{"formula": "GeSe in the amorphous state", "case": "reaction Ge-Se + NH3 → Ge-NH2 + H-Se of one molecule with one Ge-Se bond, single typical bond, r = 2.4 Å, nearest neighbors 2 Se + 2 Ge for the attacked Ge and 2 Ge for the leaving Se, θ(Ge–Se–Ge) = 94°", "xc": "r²SCAN+rVV10", "remark": "barely checked against measurements; a learned potential made the glass; other bonds change too; probably about 0.2 eV too low, to judge by coupled cluster on molecules; a higher saddle may lie on the way", "TS energy (relative to the isolated molecule and bare glass) [eV]": 1.72, "reaction barrier measured from the molecule's most stable state beside the bond [eV]": 1.44}
{"formula": "GeS2 in the amorphous state", "case": "reaction S-S + HBr → S-Br + H-S of one molecule with one S-S bond, at one 2.06 Å bond picked for a low transition state, with the attacked S bonded to 1 S and 1 Ge, and the leaving S to 2 S at an angle of 107° to the bond", "xc": "r²SCAN+rVV10", "remark": "barely checked against measurements; a learned potential made the glass; probably about 0.2 eV too low, to judge by coupled cluster on molecules; the highest of 3 saddles; a higher saddle may lie on the way", "TS energy (relative to the isolated molecule and bare glass) [eV]": 0.86, "reaction barrier measured from the molecule's most stable state beside the bond [eV]": 1.20}